{"compound": "rhombohedral Ni3Sn2Pb intermetallic", "space_group": "R32", "method": "r2SCAN", "density of states within about 0.4 eV of the Fermi level [states/eV per atom]": 0.503}
{"compound": "orthorhombic zirconium tungsten silicide Zr2WSi6", "space_group": "C222", "method": "PET-OMat-S (machine-learned potential)", "bulk modulus [GPa]": 145}
{"compound": "monoclinic Ag2Cu4AsPS8", "space_group": "Pm", "method": "PBEsol", "hole mass (harmonic mean over directions) [m_e]": 0.663, "shear modulus (Hill average) [GPa]": 28.27, "Young's modulus (Hill average) [GPa]": 75.93, "highest zone-centre vibration of the computed cell [cm⁻¹]": 469.3, "energy of mixing from AgCu2PS4 and AgCu2AsS4 in the Pmn21 structure [meV/atom]": 2.013, "Poisson's ratio (Hill average)": 0.343}
{"compound": "In2Ga2AsP3", "space_group": "C2", "method": "PBEsol", "remark": "doubtful", "mean electronic relative permittivity": 11.92, "long-wavelength refractive index (mean over directions)": 3.452}
{"compound": "hexagonal SnCu intermetallic", "space_group": "P6/mmm", "method": "PET-OMat-S (machine-learned potential)", "formation energy [eV/atom]": 0.0}
{"compound": "rhombohedral InAl5N4As2", "space_group": "R3", "method": "HSE06", "theoretical band gap [eV]": 1.4}
{"compound": "cubic potassium palladium hydride K2PdH6", "space_group": "Fm-3m", "system": "on the lattice of Rb2PdH6", "method": "PBEsol", "remark": "without LO-TO splitting", "highest zone-center phonon frequency [cm-1]": 1935}
{"compound": "tetragonal CaLa2Ga3 intermetallic", "space_group": "P4/mmm", "system": "-2.4% uniaxial strain along [001]", "method": "r2SCAN", "mean transverse strain [%]": 0.930}
{"compound": "orthorhombic Ca4NBiTe", "space_group": "Cmcm", "method": "vdW-DF3-opt2", "formation energy [eV/atom]": -1.3}
{"compound": "tetragonal Pb4S2SeTe", "space_group": "P4mm", "system": "+1.5% uniaxial strain along [100]", "method": "MS-PBEl", "volume [Å³/atom]": 30}
{"compound": "MgCuAl4", "space_group": "C2/m", "method": "r2SCAN", "volume [Å³/atom]": 16}
{"compound": "monoclinic MgHgZnSSe2", "space_group": "Cc", "method": "HSE06", "mean electron effective mass [m_e]": 0.16}
{"compound": "SnCSi6", "space_group": "P-42m", "method": "PBEsol", "bulk modulus [GPa]": 96}
{"compound": "triclinic Sb3AsN4O4", "space_group": "P1", "method": "r2SCAN", "formation energy [eV/atom]": -0.1}
{"compound": "α-tin monosulfide", "space_group": "Pnma", "system": "-2.25% uniaxial strain along [010]", "observed": "unstrained SnS (orthorhombic, Pnma): smallest direct gap = 1.3 eV (approximate)", "method": "GLLB-SC", "theoretical smallest direct gap [eV]": 1.817}
{"compound": "tetragonal Sr3Sc2O5Te", "space_group": "P4/mmm", "method": "N12", "elastic constant C33 [GPa]": 99.92, "elastic constant C44 [GPa]": 31.34, "Poisson's ratio (Hill average)": 0.284, "longitudinal speed of sound in a polycrystal [km/s]": 5.327, "transverse speed of sound in a polycrystal [km/s]": 2.927, "elastic Debye temperature [K]": 378.4}
{"compound": "Sr2HfO4", "space_group": "Pbam", "system": "+1.5% biaxial strain in the (001) plane", "method": "HSE06", "lattice constant a [Å]": 6.125, "lattice constant b [Å]": 10.42, "lattice constant c [Å]": 3.328, "density [g/cm³]": 6.530, "mean distance to the nearest neighbour [Å]": 2.219, "shortest distance from O to its first shell of neighbours [Å]": 2.073}
{"compound": "cubic calcium aluminum tantalum oxide Ca2AlTaO6", "space_group": "Fm-3m", "method": "r2SCAN", "formation energy [eV/atom]": -3.3}
{"compound": "trigonal RaInO6I", "space_group": "P312", "method": "MGGAC", "mean electron effective mass [m_e]": 0.48}
{"compound": "KNa2CuO2", "space_group": "I4/mmm", "method": "r2SCAN", "theoretical band gap [eV]": 2.1}
{"compound": "hexagonal zirconium monogermanide", "space_group": "P63/mmc", "observed": "ZrGe (Pnma): band gap = 0 eV (metallic, no gap)", "method": "HSE06", "theoretical band gap [eV]": 0.0}
{"compound": "rhombohedral barium titanate", "system": "+1.6% biaxial strain in the (11-20) plane", "method": "r2SCAN", "energy relative to the unstrained cell [meV/atom]": 5.103, "mean in-plane stress, positive in tension [GPa]": 3.769}
{"compound": "Sc2InYN4", "space_group": "R3m", "method": "optB88-vdW", "mean electron effective mass [m_e]": 0.43}
{"compound": "tetragonal EuCa3Zn2 intermetallic", "space_group": "P4mm", "method": "PBEsol", "remark": "without LO-TO splitting", "highest zone-center phonon frequency [cm-1]": 172}
{"compound": "La2SSeH2", "space_group": "P-3m1", "method": "vdW-DF3-opt2", "formation energy [eV/atom]": -1.7}
{"compound": "C4F12P2", "space_group": "P-1", "system": "at 1 GPa", "method": "PET-MAD-S 1.6+D3(BJ) (machine-learned potential)", "volume [Å³/atom]": 12}
{"compound": "trigonal W2Mo2S7Se", "space_group": "P3m1", "system": "-1.5% biaxial strain in the (0001) plane", "method": "rVV10", "energy relative to the unstrained cell [meV/atom]": 7.008, "mean in-plane stress, positive in tension [GPa]": -4.056}
{"compound": "hexagonal Zr6CoIn2 intermetallic", "space_group": "P-62m", "method": "r2SCAN", "density of states within about 0.2 eV of the Fermi level [states/eV per atom]": 1.209}
{"compound": "rhombohedral gold iridium sulfide AuIrS2", "space_group": "R-3m", "system": "on the lattice of AgIrS2", "method": "r2SCAN", "mean distance to the nearest neighbour [Å]": 2.362, "mean distance from the Au site to its 2 nearest neighbours [Å]": 2.354}
{"compound": "rhombohedral yttrium scandium gallium nitride YSc2Ga2N5", "space_group": "R-3m", "method": "PBEsol", "volume [Å³/atom]": 11}
{"compound": "ScZr3Sn2", "space_group": "P-4m2", "method": "r2SCAN", "volume [Å³/atom]": 23}
{"compound": "tetragonal NaAlSiSe4", "space_group": "I-4", "system": "on the lattice of AgAlSiSe4", "method": "r2SCAN", "remark": "without LO-TO splitting", "highest zone-center phonon frequency [cm-1]": 435}